Computed values

Task: estimate the r2SCAN on HSE06 geometries result for a nearest-neighbor Zr(Al)–Be(Al) pair in wurtzite AlN [P63mc, #186] (charge +1, spin 1/2, about C1 symmetry, nucleus: Al with 4 N at 1.87 to 1.90 Å, 1.89 Å from the atom with the most spin, the higher in isotropic coupling's size of 2 such).
Answer: e²qQ/h of ²⁷Al 4.60 MHz and local spin population from Voronoi analysis -0.004 electrons